| Crystal | Symmetry | Case | Functional | Remark | ΔE^f (hydrostatic, ΔV/V0 = -1.5%) [meV] | ΔE^f (hydrostatic, ΔV/V0 = +1.5%) [meV] | Formation energy relative to the unstrained crystal at -2% biaxial strain in the (001) plane [meV] | Formation energy relative to the unstrained crystal at +2% biaxial strain in the (001) plane [meV] | Change in defect formation energy at -1% strain under uniaxial stress along [100] [meV] | Change in defect formation energy at +1% strain under uniaxial stress along [100] [meV] |
|---|---|---|---|---|---|---|---|---|---|---|
| rock-salt TaC | Fm-3m | Hf on Ta's site | PBEsol | not checked against measurements | 68 | -68 | 149 | -150 | 32 | -34 |